Calculated properties

| Compound | Symmetry | System | Theory | Remark | Result |
|---|---|---|---|---|---|
| TmMn6InSn5 | P-6m2 | (10-13) surface | DFT-r2SCAN | - | surface energy 1.05 J/m2 |
| Ba3Sr4O7 | Immm | - | diffusion Monte Carlo on cohesion (with LDA's fixed nodes, against r2SCAN) | - | correction by diffusion Monte Carlo to the cohesive energy -0.05 eV per atom |
| Ir2LaTi2 (105) | I4/mmm | - | DFT-r2SCAN | - | work function 3.20 eV |
| MgVO3 | Cmcm | - | DFT-HSE06 | the magnetic order is undecided | net moment 0.00 μB/atom |
| Al2O7SiSr2 | P21 | - | DFT-r2SCAN | - | net moment 0.00 μB/atom |
| AuGa | Pnma | (011) surface | DFT-r2SCAN | - | surface energy 0.76 J/m2 |
| Au2Sc2Sn (100) | P4/mbm | - | DFT-r2SCAN | - | surface energy 1.19 J/m2 |
| ordered GeTe0.75Se0.25 | P2/c | - | G0W0@r2SCAN (with r2SCAN's spin-orbit coupling added) | - | computed least direct gap by G0W0 with spin-orbit coupling 0.51 eV; computed excess of the least direct gap over the band gap by G0W0 with spin-orbit coupling 0.01 eV |
| ordered Mg0.5Cd0.5Te (001) | P-4m2 | - | DFT-r2SCAN | - | surface energy 0.37 J/m2 |
| Al3Hf2Zn | R-3m | - | DFT-r2SCAN | - | net moment 0.00 μB/atom |
| LaMgNi4 | F-43m | - | DFT-r2SCAN | - | energy given off on taking up N2 4.86 eV per molecule; mass that the first step takes up as N2 2.1 % |
| Ca2MoO8W | I-4 | - | G0W0@r2SCAN, before the exciton | - | computed band gap by G0W0, before the exciton 6.02 eV |